First-principles data

Within optB86b-vdW, Y2Nb2C3 (space group C2/m) is found to have a DOS within ~0.2 eV of E_F of 0.502 states/eV per atom.
tetragonal PdPtCo2Ge2 (space group P4mm) was studied in DFT (PBEsol), where its DOS within ~0.4 eV of E_F equals 0.982 states/eV per atom, its DOS spin polarization near E_F equals -35.38 % and its maximum spin magnetic moment on a single atom equals 0.439 μB.